formula	space group	method	result
Ba2SiTe5	Cm	r2SCAN+rVV10	NN Si–Te separation 2.48 Å; NN Te–Te separation 2.76 Å; NN Ba–Te separation 3.43 Å
LiSeH·H2O	C2/m	r2SCAN+rVV10	NN O–H separation 0.99 Å; NN H–Se separation 1.47 Å; NN Li–O separation 2.05 Å
CaCu5-type GdCo5	-	DFT-r2SCAN	NN Co–Co separation 2.42 Å; NN Gd–Co separation 2.86 Å
Co2Ni	I41/amd	DFT-r2SCAN	NN Co–Co separation 2.44 Å; NN Ni–Ni separation 2.44 Å
Ra2NiPuO6	Fm-3m	r2SCAN+U	NN Pu–O separation 2.08 Å; NN Ni–O separation 2.12 Å; NN Ra–O separation 2.97 Å
Li4CrSnO6	C2	r2SCAN+U	NN Cr–O separation 1.85 Å; NN Li–O separation 1.99 Å; NN Sn–O separation 2.04 Å
Cu2Zn5	C2/c	DFT-r2SCAN	NN Cu–Zn separation 2.56 Å; NN Zn–Zn separation 2.61 Å
gamma-lithium beryllium silicate	-	DFT-r2SCAN	NN Be–O separation 1.63 Å; NN Si–O separation 1.63 Å; NN Li–O separation 1.92 Å
BiZrNbO6	P-31c	DFT-r2SCAN	NN Nb–O separation 1.99 Å; NN Zr–O separation 2.09 Å; NN Bi–O separation 2.39 Å
SrIrAl2	R3m	DFT-r2SCAN	NN Ir–Al separation 2.51 Å; NN Sr–Ir separation 3.13 Å
aluminum arsenide (AlAs)	P42/mnm	DFT-r2SCAN	NN Al–As separation 2.44 Å
brannerite-type magnesium metavanadate	C2/m	r2SCAN+rVV10	NN V–O separation 1.62 Å; NN Mg–O separation 2.03 Å
Rb2MoCl2F4	C2/m	r2SCAN+U	NN Mo–F separation 1.94 Å; NN Mo–Cl separation 2.46 Å; NN Rb–F separation 2.92 Å
Pt2GaSb	P-6m2	DFT-r2SCAN	NN Pt–Pt separation 2.64 Å; NN Pt–Ga separation 2.66 Å; NN Pt–Sb separation 2.70 Å
C12H19BO3	P-1	r2SCAN+rVV10	NN H–O separation 0.98 Å; NN C–H separation 1.08 Å; NN C–O separation 1.35 Å; NN B–O separation 1.37 Å; NN C–C separation 1.38 Å
Ti3NiO	Cmcm	DFT-r2SCAN	NN Ti–O separation 2.10 Å; NN Ti–Ni separation 2.48 Å
SrCo2O4	Pmmn	r2SCAN+U	NN Co–O separation 1.89 Å; NN Sr–O separation 2.38 Å
KIrCl4	C2/c	r2SCAN+rVV10	NN Ir–Cl separation 2.33 Å; NN K–Cl separation 3.01 Å
Y5Ga2Bi	I4/mcm	DFT-r2SCAN	NN Y–Ga separation 2.93 Å; NN Y–Bi separation 3.30 Å
barium pentafluoroaluminate (BaAlF5)	C2/c	DFT-r2SCAN	NN Al–F separation 1.78 Å; NN Ba–F separation 2.69 Å
Pd3CuSb8	R-3	DFT-r2SCAN	NN Cu–Sb separation 2.68 Å; NN Pd–Sb separation 2.69 Å
LaTiMnGe2	I-4m2	DFT-r2SCAN	NN Mn–Ge separation 2.60 Å; NN Ti–Ge separation 2.60 Å; NN La–Ge separation 3.25 Å
La2RhPd3P4	P-4m2	DFT-r2SCAN	NN Pd–P separation 2.42 Å; NN Rh–P separation 2.48 Å; NN La–P separation 3.19 Å
Ra3U2N6	I4/mmm	DFT-r2SCAN	NN U–N separation 1.99 Å; NN Ra–N separation 2.98 Å